Calculated properties

Task: estimate the DFT-PBE result for hexagonal NbMn6Ga2Ge4 in P6/mmm.
Answer: mean atomic volume 14 Å^3/atom